crystal & system & theory & remark & isotropic ¹³C hyperfine coupling constant [MHz] & ¹³C anisotropic hyperfine parameter b (A∥ = a + 2b) [MHz] \\
\hline
4H-SiC & Sc$_\text{Si}$–F$_\text{C}$ complex, 4H polytype, charge -1, spin 1/2, on the hexagonal site of Si and the quasi-cubic site of C, about Cs symmetry, nucleus: C with 4 Si at 1.84 to 1.90 Å, 3.55 Å from the atom with the most spin, mean of 2 alike & r2SCAN on HSE06 geometries & in a test radical the isotropic part was over 25% off the all-electron value & 11.9 & 2.42 \\
diamond (C) & point defect Ni$_\text{C}$, charge -1, spin 3/2, about Td symmetry, nucleus: C with 4 C at 1.50 to 1.55 Å, 2.56 Å from the atom with the most spin, mean of 12 alike & r2SCAN on HSE06 geometries & in a test radical the isotropic part was over 25% off the all-electron value & -1.46 & 0.85 \\